Calculated properties

r²SCAN run on TlCu(SeO4)2 [R-3] finished: site moments (Cu) = 1.05 μB
r2SCAN+rVV10 run on Np2LaRb3Te6 [No. 12] finished: site moments (Np) = 3.86 μB
r²SCAN run on AlAg2Y2 [No. 71] finished: site moments (Y) = 0.09 μB
r²SCAN run on CrAgIO6 [No. 163] finished: site moments (Ag) = -0.25 μB, site moments (Cr) = 1.99 μB
r²SCAN run on FeRh4Si2 [R-3m] finished: site moments (Fe) = 3.29 μB
r²SCAN run on VMnPd14 [P4/mmm] finished: site moments (V) = -1.65 μB, site moments (Mn) = 4.14 μB
r²SCAN run on NpCa2K2O6 [No. 12] finished: site moments (Np) = 1.03 μB
r2SCAN+U+rVV10 run on Cr(HSeO3)(SeO3)·2H2O [No. 7] finished: site moments (Cr) = 2.41 μB
r2SCAN+U run on Li2MnAsO6 [C2] finished: site moments (Mn) = 2.45 μB
r2SCAN+rVV10 run on C30H22Cl2CuN2O12 [No. 2] finished: site moments (Cu) = 0.67 μB
r2SCAN+U run on AlCeK2Si4O12 [No. 15] finished: site moments (Ce) = 0.94 μB
r2SCAN+U run on IrNiF6 [No. 148] finished: site moments (Ni) = 1.75 μB, site moments (Ir) = 0.54 μB, site moments (F) = 0.07 μB
r²SCAN run on LiSrRuF6 [P312] finished: site moments (Ru) = 0.66 μB
r²SCAN run on Pd2Rh3Fe3 [No. 71] finished: site moments (Pd) = 0.39 μB
r²SCAN run on Ni15Mn2Sr2 [No. 166] finished: site moments (Sr) = -0.04 μB, site moments (Mn) = 3.73 μB
r²SCAN run on Co4BaAs12 [No. 204] finished: site moments (Co) = 0.57 μB
r²SCAN run on MnCrLaC2 [No. 119] finished: site moments (La) = -0.07 μB, site moments (Cr) = -0.99 μB, site moments (Mn) = 2.26 μB
r2SCAN+U+rVV10 run on CsUVBr6 [P312] finished: site moments (U) = 2.77 μB, site moments (V) = 2.60 μB
r2SCAN+U run on Eu2Co(SO4)2(TeO3)2 [P-1] finished: site moments (Eu) = 6.08 μB, site moments (Co) = 2.43 μB
r²SCAN run on Ti2RhSr3O9 [No. 123] finished: site moments (Rh) = 0.59 μB
r2SCAN+rVV10 run on Rb4U3PuTe8 [R-3m] finished: site moments (U) = 2.76 μB, site moments (Pu) = 5.12 μB
r2SCAN+U run on CsGeVF6 [No. 1] finished: site moments (V) = 1.45 μB
r²SCAN run on Mn2Pu [No. 166] finished: site moments (Pu) = 5.08 μB
r2SCAN+U run on CaCr2O10P2 [No. 70] finished: site moments (Cr) = 1.87 μB
r2SCAN+U run on UMgRbBr6 [No. 163] finished: site moments (U) = 2.79 μB
r2SCAN+U run on ZnCu3F7 [No. 160] finished: site moments (Cu) = 0.55 μB
r²SCAN run on Sn4Ti3Y2 [No. 62] finished: site moments (Y) = 0.05 μB
r2SCAN+rVV10 run on ReAg6Cl12 [No. 148] finished: site moments (Ag) = -0.09 μB, site moments (Re) = 1.36 μB
r2SCAN+rVV10 run on C14H12CoN8 [P-1] finished: site moments (Co) = 2.40 μB
r²SCAN run on Fe2C [Pbcn] finished: site moments (Fe) = 1.97 μB, site moments (C) = -0.16 μB
r²SCAN run on Al6Au12Mn [No. 148] finished: site moments (Mn) = 4.35 μB
r2SCAN+rVV10 run on PuKTeS [No. 160] finished: site moments (Pu) = 4.79 μB, site moments (Te) = -0.08 μB, site moments (S) = -0.06 μB